Compound	Case	Functional	Remark	Shortest bond length Hf-F [Å]	Longest bond length Hf-F [Å]	Bond length Hf-O [Å]	Bond length Hf-N (to the adsorbate) [Å]
surface-fluorinated (-111)-oriented monoclinic HfO2 (fluorine areal density 18.3 nm⁻²)	surface Hf atom (bonded to 5 F and O, and to N of the adsorbate; 0.1 Å below the adsorbate-free surface's top heavy atom) beside intact adsorbed SiMe3(NMe2), surface coverage 0.76 nm⁻²	r²SCAN+rVV10	the surface is metastable, as it has a lower form; a bond of the surface opens	1.90	2.35	2.03	2.28